DFT results

When an ordered monolayer of the thiol C7H8S (R-SH → RS* + H*, R = benzyl, H* on a surface anion) on adsorbate-free anatase TiO2(101) (2-molecule cell, 3.45 molecules/nm²) is calculated with rev-vdW-DF2 (remark: this kind of calculation missed its lab check; such tilts were far too large; protons moved, so the layer isn't quite the equation's product), the average chain tilt angle with respect to the surface normal is 45.5 °. When an ordered monolayer of the amine C18H39N (R-NH2 → RNH2*, R = octadecyl) on bare (110)-oriented RuO2 surface (2-molecule cell, 5.1 molecules/nm²) is calculated with rev-vdW-DF2 (remark: this kind of calculation missed its lab check; r2SCAN+rVV10's magnetism here may be an artefact; such tilts were far too large; without spin, though the layer may be magnetic), the average chain tilt angle with respect to the surface normal is 25.5 °.